pristine β-Ga2O3(010), etch step CH2F2(g) → CH2F (on 1 O) + F (on 2 Ga), with the surface's O-Ga formed (CH2F2 breaking its C-F bond), lateral cell size: 1.37 nm² by r²SCAN+rVV10 (remark: the surface is metastable, as it has a lower form) -> fluorine–carbon separation in the transition state for the bond that breaks 1.91 Å, transition-state imaginary frequency ν‡ (lower limit) 313 cm^-1